Calculations on C6H9IS3 (P-1) with r2SCAN+rVV10 yield a hydrostatic pressure coefficient of the energy gap of -20.3 meV/GPa, a calculated hydrostatic deformation potential of the gap (dE_g/dlnV) of 0.21 eV, a calculated change in the smallest direct energy gap per unit volumetric strain of 0.07 eV and a hydrostatic bulk modulus of 10.1 GPa. Calculations on VS2 (R3m) with r2SCAN+rVV10 yield a hydrostatic pressure coefficient of the energy gap of -100 meV/GPa, a calculated hydrostatic deformation potential of the gap (dE_g/dlnV) of 3.46 eV, a calculated change in the smallest direct energy gap per unit volumetric strain of -0.67 eV, a slope of ln(magnetic moment) vs. ln(volume) of 0.39 and a hydrostatic bulk modulus of 34.6 GPa. With r2SCAN+rVV10, we obtain for Pb2Cu(OH)4Cl2 (P4mm) a hydrostatic pressure coefficient of the energy gap of -36.0 meV/GPa, a calculated hydrostatic deformation potential of the gap (dE_g/dlnV) of 1.42 eV, a calculated change in the smallest direct energy gap per unit volumetric strain of 1.34 eV, a slope of ln(magnetic moment) vs. ln(volume) of 0.02 and a hydrostatic bulk modulus of 39.4 GPa. With r2SCAN meta-GGA, we obtain for KSH (P21/m) a hydrostatic pressure coefficient of the energy gap of 158 meV/GPa, a calculated hydrostatic deformation potential of the gap (dE_g/dlnV) of -2.49 eV, a calculated change in the smallest direct energy gap per unit volumetric strain of -2.49 eV and a hydrostatic bulk modulus of 15.8 GPa. With r2SCAN meta-GGA, we obtain for Sr4Ru2O9 (P321) a hydrostatic pressure coefficient of the energy gap of -16.6 meV/GPa, a calculated hydrostatic deformation potential of the gap (dE_g/dlnV) of 1.56 eV, a calculated change in the smallest direct energy gap per unit volumetric strain of 1.48 eV, a slope of ln(magnetic moment) vs. ln(volume) of 0.18 and a hydrostatic bulk modulus of 94.1 GPa. Calculations on Ag3BiS3 (R3c) with r2SCAN meta-GGA yield a hydrostatic pressure coefficient of the energy gap of -106 meV/GPa, a calculated hydrostatic deformation potential of the gap (dE_g/dlnV) of 3.22 eV, a calculated change in the smallest direct energy gap per unit volumetric strain of 2.47 eV and a hydrostatic bulk modulus of 30.4 GPa. Calculations on RuOBr2 (Immm) with r2SCAN+rVV10 yield a hydrostatic pressure coefficient of the energy gap of -45.7 meV/GPa, a calculated hydrostatic deformation potential of the gap (dE_g/dlnV) of 1.36 eV, a calculated change in the smallest direct energy gap per unit volumetric strain of 0.52 eV, a slope of ln(magnetic moment) vs. ln(volume) of 0.36 and a hydrostatic bulk modulus of 29.6 GPa. With r2SCAN meta-GGA, we obtain for Sr6HfO8 (Fm-3m) a hydrostatic pressure coefficient of the energy gap of 63.8 meV/GPa, a calculated hydrostatic deformation potential of the gap (dE_g/dlnV) of -5.97 eV, a calculated change in the smallest direct energy gap per unit volumetric strain of -5.97 eV and a hydrostatic bulk modulus of 93.6 GPa.